{"compound": "zinc-blende InP", "space_group": "F-43m", "system": "Ta on In's site, in its lowest form at each charge", "method": "DFT-r2SCAN", "ε(1+/0) − E_v [eV]": 0.71, "pressure coefficient of ε(+1/0) − E_V [meV/GPa]": -10, "pressure dependence of the (+1/0) level depth below E_C, d(E_C − E_T)/dP [meV/GPa]": 96}
{"compound": "amorphous InGaZnO_x (In/Ga/Zn molar ratio 10/1/1)", "system": "O atom (bonded to 4 In; 3.54 Å from the defect) at interstitial H (charge +1; as a hydroxyl; nearest metals Zn at 2.5 Å, In at 2.8 Å, In at 2.9 Å, In at 3.0 Å and In at 3.0 Å)", "method": "DFT-r2SCAN", "remark": "not checked against measurements; a learned potential made the glass; the structure isn't a minimum in HSE06; includes a lasting rearrangement of the glass; without the cell's charged background, about 0.2 eV higher per unit of positive charge; with the core hole its sign may differ", "initial-state contribution to the O 1s binding energy shift from the average over O atoms in the defect-free film [eV]": 0.11, "change in the atom's initial-state O 1s binding energy on introducing the defect [eV]": 0.15}
{"compound": "Cu(C2H5)* → Cu(C2H4)* + H* step on the (101) face of Al/Cu-terminated θ-CuAl2", "method": "harmonic transition-state theory on r2SCAN+rVV10//rev-vdW-DF2", "remark": "the same calculation in rev-vdW-DF2 missed its lab check on barriers", "lg(k_fwd/s⁻¹) at 200 °C": 1.7, "lg(k_fwd/s⁻¹) at 300 °C": 3.7, "lg(k_fwd/s⁻¹) at 400 °C": 5.1, "lg(k_rev/s⁻¹) at 300 °C, site-normalised, unit coverages": 5.3}
{"compound": "amorphous InZnO_x (In/Zn = 5/1)", "system": "In atom (bonded to 5 O and 1 H; to 5 O without the defect; 1.94 Å from the defect) at interstitial H (charge -1; as H on metal; nearest metals In at 1.9 Å, In at 1.9 Å, In at 2.3 Å, In at 3.0 Å and Zn at 3.6 Å)", "method": "HSE06 on r2SCAN geometries", "remark": "such values missed their lab check, which had only other elements; a learned potential made the glass; usually not the lowest form at this charge; the sign means little, as η is near 1", "QCC C_Q for In-115 [MHz]": -201}
{"compound": "aqueous cleavage of the Ge-O bond of Ge(GeH3)2(OH)-OGeH3 (a cluster model of germanium's native oxide) by water", "system": "model with 3 extra explicit waters, reacting directly in pure water without forming an adduct", "method": "LC-ωPBE-D3(BJ)/SMD//B3LYP-D4", "remark": "this method missed its lab check", "Gibbs energy change ΔG for forming the prereaction complex from the separated reactants at 25 °C [kJ/mol]": 9.8, "ΔG_TS vs. isolated reactants (Ge–O formation + Ge–O scission + 2 H transfers, T = 25 °C) [kJ/mol]": 93.8, "ΔG_PC relative to isolated reactants (T = 25 °C) [kJ/mol]": 17.1}
{"compound": "α-quartz GeO2", "system": "sulfur-on-oxygen substitution, charge +1, spin 1/2, about C1 symmetry, nucleus: O with 2 Ge at 1.72 to 1.77 Å, 3.09 Å from the atom with the most spin", "method": "DFT-HSE06", "remark": "a lower, rearranged state exists", "a_iso(¹⁷O) [MHz]": 0.67, "electron–nuclear dipolar coupling constant T for ¹⁷O (A∥ = A_iso + 2T) [MHz]": -2.58, "¹⁷O C_Q [MHz]": -7.96, "EFG asymmetry parameter η": 0.51, "Voronoi spin population of the atom [electrons]": 0.013, "site-projected net spin of p character (PAW sphere) [electrons]": 0.011}
{"compound": "In2O3 (Ia-3) doped with tellurium to 9.5×10²⁰ cm⁻³ (3.12% of the indium sites)", "system": "ordered array of neutral impurities, 6 nearest-neighbor O, pure host's r2SCAN lattice, local symmetry 3, spin-orbit coupling neglected", "method": "TASK on r2SCAN geometries", "remark": "the same calculation in HSE06 missed its lab check; another form is close in energy, and other methods may prefer it", "theoretical change in the gap between the host-like VBM and CBM on doping [eV]": 0.269}
{"compound": "amorphous Si3N4 with surface concentrations [F] = 4.3 nm⁻² and [NH] = 4.3 nm⁻²", "system": "etch step H(g) → H (on the site's neighbour N), with the surface's Si-N parted (the first reaction of H• near the Si-N back bond of (*N)2SiF2; once the site has reacted with 1 HF), near the site: one N that starts bonded to Si at 1.72, Si at 1.74 and Si at 1.77 Å, 1.16 nm² cell", "method": "transition-state theory on r2SCAN+rVV10", "remark": "this method missed its lab check on barriers; another bond may react more easily; its edge-sharing tetrahedra may be unusually reactive; one patch of a glass that a learned potential made; one site of one small amorphous model; semilocal DFT tends to lower or remove radicals' barriers; the surface is metastable, as it has a lower form", "log10 of the forward rate per vacant site (s⁻¹) from the gas at a reactant partial pressure of 1 Torr and 25 °C": -3.7, "log10 of the forward rate per vacant site (s⁻¹) from the gas at a reactant partial pressure of 1 Torr and 250 °C": 0.0, "log10 of the forward rate per vacant site (s⁻¹) from the gas at a reactant partial pressure of 1 Torr and 600 °C": 1.9}